Task: estimate the AM05 result for tetragonal Nb₅Ni [P4/mmm].
Answer: elastic modulus C33 279.1 GPa, elastic modulus C44 29.89 GPa, VRH Poisson's ratio 0.410, polycrystalline longitudinal elastic wave velocity vl 5.243 km s⁻¹, polycrystalline transverse sound velocity 2.044 km s⁻¹ and θD from the mean sound velocity 270.9 K

Task: estimate the PET-OMAD-S (machine-learned potential) result for Ba2NF [R-3m].
Answer: G_VRH 20.82 GPa, modulus of elasticity (Hill average) 53.89 GPa, elastic modulus C11 86.23 GPa, elastic modulus C12 27.65 GPa, elastic modulus C13 28.61 GPa and elastic modulus C33 57.18 GPa